PBEsol+DMFT predicts that CrMoAs2 (chromium molybdenum arsenide) (space group Pmc21) (P = 8 GPa) has a computed bandgap of 0.0 eV.